Computed values

We ran r²SCAN on SnWO₅ (space group #26) (-2% axial strain in the [001] direction) and found that its total energy per atom referenced to zero strain is 0.735 meV/atom and its axial stress under uniaxial loading (tensile positive) is -0.749 GPa.

We ran LDA on stannite Cu₂CdSnSe₄ (+1% equibiaxial strain in (001)) and found that its total energy per atom referenced to zero strain is 0.987 meV/atom and its mean in-plane normal stress in the tension-positive convention is 0.681 GPa.

We ran MEAM (force field) on MnCoNi (space group P3m1) (+3% biaxial strain in the (0001) plane, other dimensions held) and found that its total energy per atom referenced to zero strain is 24.28 meV/atom and its mean in-plane normal stress in the tension-positive convention is 10.50 GPa.

When ordered In₀.₇₅Ga₀.₂₅N (space group #12) (-1.6% equibiaxial strain in (001)) is calculated with PET-MAD-S 1.6 (machine-learned potential), the total energy per atom referenced to zero strain is 6.899 meV/atom and the mean in-plane normal stress in the tension-positive convention is -6.030 GPa.

When GeSi4C5 (space group Cm) (+4.5% biaxial strain in the (100) plane, other dimensions held) is calculated with r²SCAN (remark: doubtful), the total energy per atom referenced to zero strain is 50.97 meV/atom.

We ran PBE on NaGaSi2O6 (space group C2/c) (+0.75% uniaxial strain along [100]) and found that its total energy per atom referenced to zero strain is 0.219 meV/atom and its axial stress under uniaxial loading (tensile positive) is 1.096 GPa.

We ran PBE on hexagonal La2O3 (space group P-3m1) (+0.5% biaxial strain in the (0001) plane) and found that its total energy per atom referenced to zero strain is 0.501 meV/atom and its mean in-plane normal stress in the tension-positive convention is 1.087 GPa.

We ran PET-OMAD-S (machine-learned potential) on a sheet of ZrTe2 (+1.5% biaxial strain in its plane) and found that its total energy per atom referenced to zero strain is 2.712 meV/atom and its mean normal membrane stress (tension positive) is 0.669 N/m.

When wurtzite BeO (space group P63mc) (+3.38% shear strain between [0001] and [11-20]) is calculated with PET-OMat-S (machine-learned potential), the total energy per atom referenced to zero strain is 3.186 meV/atom and the shear component of the stress tensor is 4.337 GPa.

When a sheet of CeTe3 (-2% biaxial strain in its plane) is calculated with SevenNet-l3i5 (machine-learned potential), the total energy per atom referenced to zero strain is 10.47 meV/atom and the mean normal membrane stress (tension positive) is -3.586 N/m.

We ran PBEsol on cubic AlAs (+2% equibiaxial strain in (111)) and found that its total energy per atom referenced to zero strain is 8.697 meV/atom and its mean in-plane normal stress in the tension-positive convention is 2.969 GPa.

When TiTa₂Si₆ (space group #21) (+1.6% axial strain in the [100] direction) is calculated with PET-MAD-S 1.6 (machine-learned potential), the total energy per atom referenced to zero strain is 3.153 meV/atom and the axial stress under uniaxial loading (tensile positive) is 4.527 GPa.